- ZrCoSi (Pnma), +1.5% biaxial strain in the (100) plane: HISS calculated VBM–CBM gap 0.0 eV